Computed values

| Formula | System | Theory | Remark | Result |
|---|---|---|---|---|
| amorphous Ga-Zn oxide (Ga:Zn = 1:2) | O atom (bonded to 1 Ga and 2 Zn; 3.04 Å from the defect) at interstitial H (charge -1; as a hydroxyl; nearest metals Zn at 2.4 Å, Zn at 2.4 Å, Zn at 2.4 Å, Zn at 2.7 Å and Ga at 2.9 Å) | r²SCAN | such values missed their lab check; a learned potential made the glass; it may ionize in a larger cell; metals trap two of the electrons, and in HSE06 such forms are almost never as stable as charge +1; includes a lasting rearrangement of the glass | ¹⁷O quadrupole coupling constant (C_Q) 5.45 MHz; η (EFG) 0.18 |
| amorphous In-Zn oxide (In:Zn = 2:1) | O atom (bonded to 2 In and 2 Zn at 2.02 to 2.16 Å), defect-free, quenched sample 3 | HSE06 on r2SCAN geometries | such values missed their lab check; a learned potential made the glass; the sign means little, as η is near 1 | ¹⁷O quadrupole coupling constant (C_Q) -2.98 MHz |
| amorphous Ga-Zn oxide (Ga:Zn = 1:1) | O atom (neighbours Ga at 1.87 Å (which has 4 O), Ga at 1.93 Å (3 O), Zn at 2.10 Å (4 O); 2.94 Å from the defect) at an O vacancy (charge 0; the missing O was bonded to 2 Ga and 1 Zn; nearest metals Ga at 1.2 Å, Ga at 1.6 Å, Zn at 2.1 Å, Zn at 2.8 Å and Ga at 3.2 Å) | r²SCAN | such values missed their lab check; a learned potential made the glass | ¹⁷O quadrupole coupling constant (C_Q) 3.97 MHz; η (EFG) 0.71 |
| amorphous multicomponent oxide with In, Ga and Zn cations in a mole ratio of 2:3:1 | O atom (bonded to 1 In, 1 Ga and 2 Zn; 2.98 Å from the defect) at an O vacancy holding two H (charge 0; as two H on metals; the missing O was bonded to 1 In, 2 Ga and 1 Zn; nearest metals Ga at 2.0 Å, Ga at 2.2 Å, In at 2.3 Å, Zn at 2.8 Å and Ga at 3.4 Å) | HSE06 on r2SCAN geometries | such values missed their lab check; a learned potential made the glass | ¹⁷O quadrupole coupling constant (C_Q) -1.24 MHz |
| amorphous multicomponent oxide with In, Ga and Zn cations in a mole ratio of 1:4:1 | O atom (bonded to 3 Ga at 1.83 to 1.96 Å), pristine, quenched model 4 | r²SCAN | such values missed their lab check; a learned potential made the glass | ¹⁷O quadrupole coupling constant (C_Q) 6.46 MHz; η (EFG) 0.26 |
| amorphous In-Ga oxide (In:Ga = 1:5) | O atom (bonded to 3 Ga at 1.87 to 1.99 Å), defect-free, quenched sample 7 | r²SCAN | such values missed their lab check; a learned potential made the glass | ¹⁷O quadrupole coupling constant (C_Q) 3.28 MHz; η (EFG) 0.16 |
| amorphous Ga-Zn oxide (Ga:Zn = 5:1) | O atom (bonded to 2 Ga and 1 Zn; 3.10 Å from the defect) at an O vacancy with one H 3.9 Å away (charge -1; as H on metal; the missing O was bonded to 2 Ga and 2 Zn; the metals nearest to the vacant site are Ga at 1.4 Å, Ga at 1.7 Å, Ga at 2.1 Å, Ga at 3.0 Å and Ga at 3.6 Å) | r²SCAN | such values missed their lab check; a learned potential made the glass; metals trap two of the electrons | ¹⁷O quadrupole coupling constant (C_Q) 5.93 MHz; η (EFG) 0.52 |
| am-Ga2O3 | O atom (bonded to 3 Ga at 1.86 to 1.88 Å), pristine, quenched model 6 | HSE06 on r2SCAN geometries | such values missed their lab check; a learned potential made the glass | ¹⁷O quadrupole coupling constant (C_Q) 6.92 MHz |
| amorphous multicomponent oxide with In, Ga and Zn cations in a mole ratio of 1:2:1 | O atom (bonded to 1 Ga and 3 Zn at 1.89 to 2.12 Å), pristine, quenched model 5 | r²SCAN | such values missed their lab check; a learned potential made the glass | ¹⁷O quadrupole coupling constant (C_Q) -3.24 MHz; η (EFG) 0.56 |
| amorphous In-Ga-O with In:Ga = 2:1 | O atom (bonded to 3 In and 1 Ga at 1.90 to 2.30 Å), pristine, quenched model 5 | HSE06 on r2SCAN geometries | such values missed their lab check; a learned potential made the glass | ¹⁷O quadrupole coupling constant (C_Q) 3.35 MHz |
| amorphous In-Zn-O with In:Zn = 1:2 | O atom (bonded to 1 In and 3 Zn at 1.93 to 2.47 Å), pristine, quenched model 4 | HSE06 on r2SCAN geometries | such values missed their lab check; a learned potential made the glass | ¹⁷O quadrupole coupling constant (C_Q) -1.76 MHz |
| amorphous In-Ga oxide (In:Ga = 1:2) | O atom (neighbours Ga at 1.87 Å (which has 4 O), In at 2.11 Å (5 O), In at 2.19 Å (6 O); 2.53 Å from the defect) at an O vacancy (charge +2; the missing O was bonded to 3 Ga; nearest metals Ga at 1.9 Å, Ga at 2.2 Å, Ga at 2.6 Å, In at 2.8 Å and Ga at 3.1 Å) | r²SCAN | such values missed their lab check; a learned potential made the glass; includes a lasting rearrangement of the glass | ¹⁷O quadrupole coupling constant (C_Q) 4.44 MHz; η (EFG) 0.18 |